We ran GFN1-xTB (tight binding) on ordered Hf₀.₂₅Ti₀.₇₅O₂ (C222, no. 21) ((100) in-plane biaxial strain of +1.5%) and found that its strain energy is 2.700 meV/atom and its average in-plane stress (tensile positive) is 2.707 GPa.

When BaMnPbSb (Imm2) is calculated with MACE-MPA-0 (machine-learned potential), the Hill-averaged shear modulus GH is 14.83 GPa and the Young's modulus (Voigt–Reuss–Hill average) is 39.07 GPa.

We ran GGA-PBE on InAlPSb (R3m, no. 160) ((0001) in-plane biaxial strain of +3%) and found that its average volume per atom is 29.1 Å³ per atom.

We ran HSE on zinc-blende SiGe (F-43m) (+0.75% biaxial strain in the (001) plane) and found that its calculated minimum vertical band gap is 2.016 eV.